DFT (PBEsol) gives Pd2AuBi4 (R-3m) (at 2 GPa) a volume of 23.9 A^3/atom.
DFT (PBEsol) gives CdHgSTe (P3m1) a C44 of 11.28 GPa, a Poisson's ratio (Voigt–Reuss–Hill average) of 0.369, a v_L (polycrystal) of 3.171 km/s, a transverse elastic wave velocity in the polycrystal of 1.443 km/s and a Debye temperature Θ_D from the average sound velocity of 156.6 K.